DFT results

* 4H-silicon carbide, W substitutional on Si (W_Si), 4H polytype, charge -1, spin 3/2, on the hexagonal site of Si, about C3v symmetry, nucleus: C with 3 Si at 1.84 to 1.85 Å and 1 W at 2.09 Å, 2.09 Å from the atom with the most spin: DD-PBE0 on HSE06 geometries isotropic HFCC for ¹³C -7.55 MHz, ¹³C anisotropic hyperfine parameter b (A∥ = a + 2b) 0.38 MHz, Voronoi atomic spin population ρ 0.101 electrons
* clean Mo(110), bis(diethylamino)silane adsorbed on a full inhibitor layer of (dimethylamino)trimethylsilane (bound by SiMe3(NMe2) → SiC5H14N* + ½ H2; 2.0 per nm²), less one molecule per cell,, slab cell with a surface area of 1.54 nm²: r2SCAN+rVV10 shortest hydrogen–molybdenum distance, from the molecule to the surface 1.82 Å, shortest silicon–molybdenum distance, from the molecule to the surface 2.53 Å, Si height of the precursor above the pristine layer's top heavy atom -2.8 Å, net charge of the adsorbed molecule by Bader charge analysis -0.75 e
* SiH2Cl* → SiHCl* + H* on the Si-terminated C54-TiSi2(111) surface: harmonic transition-state theory on r2SCAN+rVV10//rev-vdW-DF2 (remark: the same calculation in rev-vdW-DF2 missed its lab check on barriers) log10 of the forward rate coefficient in s⁻¹ at 200 °C 10.6, log10 of the forward rate coefficient in s⁻¹ at 300 °C 10.9, log10 of the forward rate coefficient in s⁻¹ at 400 °C 11.2, base-10 logarithm of the per-site reverse rate constant in s⁻¹ at 300 °C and unit coverages 8.2
* gas-phase dissociative electron attachment e⁻ + SiH2(NMe2) → SiH(NMe2)⁻ + H: PBE0-D3(BJ)//ωB97X-D3(BJ) (remark: not checked against measurements) thermodynamic threshold (T = 0 K) 2.03 eV
* Nb dopant on the Ti sublattice at the (100)-plane 180° domain wall in tetragonal PbTiO3, a and b constrained to SrTiO3 substrate values, total defect charge q = +1, defect at x, y, z = (0.5, 0.5, 0.5) in the non-polar parent phase cell, one per 65 Å² of wall area: r2SCAN on r2SCAN+rVV10 geometries (remark: not checked against measurements; uncorrected for its images' field, which can attract the wall) defect–domain-wall binding energy (positive = attractive) 0.029 eV, abs(E_domain 1 − E_domain 2) of the defect 0.000 eV
* one Re atom on free-standing monolayer 1H-TaS2 with one Ta vacancy: rev-vdW-DF2 (remark: the same calculation in r2SCAN+rVV10 missed its lab check; the top is a crossing of two electronic states) transition-state energy for passing through the sheet, relative to bulk Re 1.37 eV, energy at the through-sheet saddle point with respect to an adatom on the defect-free sheet -0.48 eV
* amorphous indium gallium zinc oxide with an atomic ratio of In:Ga:Zn = 1:3:6, metal with a share of the trapped electrons at interstitial H (charge -1; with two electrons trapped on metals): LAK ΔSCF on r2SCAN geometries (remark: not checked against measurements; a learned potential made the glass; some sites include a lasting rearrangement of the glass; most sites are probably less stable than at charge +1) intersite spread in the chemical shift of the Ga 2p photoelectron binding energy (1σ, restricted to the 5 sites where that atom is Ga) 0.10 eV
* Ru(C6H6)(chd)* → Ru(C6H6)* + chd* on the Ru(0001) surface, chd: 1,3-cyclohexadiene: r2SCAN+rVV10//rev-vdW-DF2 (remark: the same calculation in rev-vdW-DF2 missed its lab check; the path may rise further; only an estimate, as no saddle converged) ETS − EIS, with the adsorbed reactant as initial state 1.58 eV, energy of the activated complex relative to the reactant in the gas phase -0.57 eV
* monoclinic zirconia, F interstitial (F_i), total magnetic moment 1 μB for q = 0 and 0 μB for q = -1, metastable configuration at q = -1: DFT-HSE06 (remark: the host also self-traps holes; from an extrapolated curve; such barriers missed their lab check, and real ones can be far lower) classical activation energy for hole capture at charge -1, from the CC diagram 0.01 eV
* Rh (Fm-3m), free-standing 1.21 nm thick (110) film, 9 atomic layers, with 9.8 O atoms/nm² adsorbed in an ordered layer on the top face: DFT-r2SCAN (remark: magnetic here, unlike the bulk, perhaps spuriously; functionals differ widely on its moments; another spin state competes) highest atom-resolved magnetic moment 0.77 μ_B, algebraically smallest magnetic moment on any atom (largest moment defined as positive) -0.08 μ_B, sum of local magnetic moments per 10-atom cell 1.32 μ_B
* gaseous GaCl2, name: gallium dichloride: ωB97X-D3(BJ) ω_1 (harmonic, 3 modes in ascending order) 120 cm-1, ω_2 (harmonic, 3 modes in ascending order) 387 cm-1, ω_3 (harmonic, 3 modes in ascending order) 432 cm-1
* a-SiOₓ (x = 1.75, Si40O70 model), reaction Si-Si + H2O → Si-OH + H-Si of one molecule with one Si-Si bond, at one 2.29 Å bond picked for a low transition state and as typical, with the attacked Si bonded to 3 O and 1 Si, and the leaving Si to 3 O and 1 Si at angles of 100°, 109° and 120° to the bond: r2SCAN on r2SCAN+rVV10 geometries (remark: the same calculation in r2SCAN+rVV10 missed its lab check on reaction energies; the glass is a bond-switching model) ΔEr with respect to the isolated gas molecule and the empty glass host (exothermic if < 0) 0.33 eV
* Lu adatom on Al-terminated L12 Al3Lu(110), most stable termination, unreconstructed: DFT-r2SCAN (remark: not checked against measurements; its lowest form is Lu on Al's site plus Al adatom; uses lower magnetic states in which it wasn't relaxed; this ideal face wouldn't be stable in equilibrium) E_f^eff at 300 °C (relative to stoichiometric bulk) 0.83 eV
* amorphous In-Zn oxide (In:Zn = 1:2), In atom (neighbours O at 2.11, 2.13, 2.13, 2.19, 2.19 and 2.52 Å; nearest metal Zn at 3.09 Å; 3.36 Å from the defect) at interstitial H (charge 0; as H on metal; nearest metals Zn at 1.7 Å, In at 2.4 Å, Zn at 2.8 Å, In at 2.9 Å and Zn at 3.1 Å): HSE06 on r2SCAN geometries (remark: a learned potential made the glass; the structure isn't a minimum in HSE06; this form is never the stable one in HSE06) atomic s spin population ρs in the PAW sphere -0.001 electrons, spin-up minus spin-down p occupancy of the atom's PAW sphere -0.002 electrons, d contribution to the atomic spin moment inside the PAW sphere 0.000 electrons
* polar orthorhombic (Pca21) ZrO2 with Ni on 3.12% of the cation sites and compensating vacancies on 1.56% of the O sites, σ = 0, Zr31NiO63 SQS (one configuration), homogeneous P reversal through Pbcm, O anions traversing the metal planes: DFT-r2SCAN (remark: not checked against measurements) activation barrier for ferroelectric switching 141.7 meV per formula unit, energy difference between the reversed and initial states at fixed dopant positions 0.0 meV per formula unit, half the switched polarization along c 67.7 μC/cm²
* Mo2N (I41/amd), Cu on N's site: DFT-r2SCAN Cu Bader charge -0.81 e, μ(Cu) 0.0 μ_B, relaxation volume ΔV_rel 10.9 Å^3, shortest copper-molybdenum distance 2.34 Å, shortest copper-nitrogen distance 2.97 Å
* gas-phase reaction ZrCp2Cl2 → ZrCpCl2 + Cp: a collision-limit estimate on r2SCAN-D4//PBE0-D3(BJ) with Lindemann falloff (remark: not checked against measurements) lg(k_upper / s⁻¹) at 300 °C, 100 Pa of N2 -10.7
* the gas-phase dissociative ionization e⁻ + Me2CO → CH3CO + CH3⁺ + 2 e⁻, parent molecule: acetone: PBE0-D3(BJ)//ωB97X-D3(BJ) thermodynamic threshold (T = 0 K) 13.51 eV
* hydrogenated amorphous silicon, with 10% H (modelled as H12Si108), reaction Si-H + H2 → Si-H + H2 of one molecule with one Si-H bond, at one 1.49 Å bond picked for a low transition state, with the attacked Si bonded to 2 H and 2 Si, and the leaving H to 1 Si: transition-state theory on r2SCAN+rVV10 (remark: not checked against measurements; a learned potential made the glass; other bonds change too; may be several orders of magnitude too high; the highest of 2 saddles; rough, as the saddle's unstable mode wasn't resolved; a higher saddle may lie on the way; no tunnelling or back reaction) lg k at 25 °C (rate constant k in s⁻¹, reactant molecule already beside the bond) -24.6
* amorphous RuO2 film on Ru(0001) bearing 3.8 OH/nm² (model of the native oxide on Ru), reaction O-H* + SiMe3(NMe2) → O-SiMe3* + HNMe2 (SiMe3(NMe2) = (dimethylamino)trimethylsilane), slab cell with a surface area of 1.57 nm²: r2SCAN+rVV10 (remark: this method missed its lab check on barriers; a structure isn't fully relaxed; includes a change of the surface's moments; includes a rearrangement of the surface; its electronic state is in doubt; one patch of a glass that a learned potential made; other bonds change too) activation energy Ea referenced to the adsorbed state 0.94 eV
* TaP (I41md), free-standing 1.16 nm thick (100) film, 7 atomic layers, 300 K, current along [001]: PBEsol on rescaled r2SCAN geometries (remark: not checked against measurements) ballistic conductance per unit width 2.00 G₀/nm, area-normalized ballistic conductance 0.134 ×10¹⁵ S/m², ballistic G/A as a fraction of the bulk value 5.55, CRTA conductivity divided by the bulk value at identical τ 3.17, majority-spin fraction of the ballistic conductance 56 %
* perovskite SrTiO3 with 7 Sn for Ti in 8 formula units, one quasi-random cell, stress-free, space group P-1: r2SCAN+rVV10 (remark: not checked against measurements) ECN of Sn 6, maximum displacement of tin atoms from their ideal sites 0.00 Å, average distance from Ti to its bonded neighbors 1.976 Å, d_min of Ti bonds 1.974 Å, ECN of Ti 6, maximum displacement of titanium atoms from their ideal sites 0.00 Å
* 1T-SnSe2 (monolayer, free-standing), defect: Ni adatom: dielectric-dependent range-separated hybrid r2SCAN (remark: such values missed their lab check) trap level Et − Ev (0/+) 1.34 eV, trap depth Ec − Et (0/+) 1.02 eV, (+1/0) transition level referenced to vacuum -5.70 eV
* CH3NH2(a) → CH2NH2(a) + H(a) on IrAl(110)-Al/Ir: RPBE//rev-vdW-DF2 (remark: not checked against measurements) energy change of the surface reaction, each species adsorbed on its own -0.01 eV